Calculated properties

We ran PET-OMat-S (machine-learned potential) on a neutral Hg-on-Cd antisite defect (Hg(Cd)) in trigonal CdHgTe2 (space group P3m1) (supercell size: 36 atoms, reference: pure elements) and found that its defect formation energy is 0.61 eV. We ran PBEsol on orthorhombic RuCuAl12 (space group Amm2) and found that its density of states within about 0.4 eV of the Fermi level is 0.413 states/eV per atom. We ran r2SCAN on a freestanding sheet of Bi2Sb4Te9 and found that its ionization energy is 5.27 eV. When the (11-20) surface of wurtzite AlP (space group P63mc) (3.9 Å film) is calculated with LDA, the electron affinity is 4.04 eV.